Calculated properties

Task: estimate the HSE06 on r2SCAN geometries result for an O atom (bonded to 1 Ga and 2 Zn; 2.89 Å from the defect) at an O vacancy holding one H (charge -1; as H on metal; the missing O was bonded to 2 In and 1 Ga; nearest metals Ga at 1.7 Å, In at 1.9 Å, Ga at 3.3 Å, Zn at 3.6 Å and In at 3.7 Å) in low-density amorphous InGaZnO4 (4.75 g/cm³) (remark: such values missed their lab check; a learned potential made the glass; it may ionize in a larger cell; metals trap two of the electrons, and in HSE06 such forms are almost never as stable as charge +1).
Answer: ¹⁷O QCC (C_Q) 5.09 MHz